tetragonal Ag2HgI4 (0 0 1) in I-4, terminated by a half layer of Ag, with 2 I beneath | r2SCAN+rVV10 | calculated Eg,surf: 1.54 eV
tetragonal InAlSb2 (1 1 2) in P-4m2, InAlSb2-terminated, with InAlSb2 beneath | r2SCAN+rVV10 | calculated Eg,surf: 1.00 eV
orthorhombic CsSeCN (1 0 0) in Pnma, Se-terminated, with C (out of CsC), N, Cs (out of CsC) and Se beneath | r2SCAN+rVV10 | calculated Eg,surf: 3.38 eV
rhombohedral SrZnCr2O8 (10-14) in R-3, O-terminated, with O, O, O and SrZnCr2 beneath | r2SCAN meta-GGA | calculated Eg,surf: 2.56 eV
monoclinic Ge2SeS (0 0 1) in P21/m, Ge-terminated, with Se beneath | r2SCAN+rVV10 | calculated Eg,surf: 1.21 eV
triclinic SnSO4 (0 0 1) in P-1, terminated by a half layer of O, with S beneath | r2SCAN+rVV10 | calculated Eg,surf: 3.32 eV
tetragonal MgGeSb2 (1 1 0) in I-42d, Sb-terminated, with MgGe beneath | r2SCAN+rVV10 | calculated Eg,surf: 0.34 eV
cubic Tl2PtCl6 (1 1 1) in Fm-3m, TlCl3-terminated, with Pt beneath | r2SCAN+rVV10 | calculated Eg,surf: 1.67 eV
monoclinic YCo3O6 (1 0 -1) in C2/m, terminated by 3 O, with YCo3 beneath | r2SCAN+U | calculated Eg,surf: 1.95 eV
tetragonal Ca3Ti2O7 (0 0 1) in I4/mmm, O-terminated, with Ca beneath | r2SCAN meta-GGA | calculated Eg,surf: 2.30 eV
orthorhombic Ag2Ti2P2S11 (0 0 1) in Pnma, terminated by 2 S, with 2 Ag beneath | r2SCAN+rVV10 | calculated Eg,surf: 0.61 eV
rhombohedral MnSnF6 (01-12) in R-3, F-terminated, with 2 F beneath | r2SCAN+U | calculated Eg,surf: 2.86 eV
monoclinic La2ScRhO6 (0 1 0) in P21/c, terminated by 2 O, with La beneath | r2SCAN meta-GGA | calculated Eg,surf: 1.04 eV
Gd2US5 in Pnma, (001) surface, ending in S over S and 2 S | r2SCAN meta-GGA | calculated Eg,surf: 0.25 eV
dolerophanite (Cu2O(SO4)), (0 0 1) surface plane, O-terminated, with S beneath | r2SCAN meta-GGA | calculated Eg,surf: 0.96 eV
tetragonal Zn3BeS4 (1 0 2) in I-42m, S-terminated, with Zn3BeS2 beneath | r2SCAN meta-GGA | calculated Eg,surf: 3.37 eV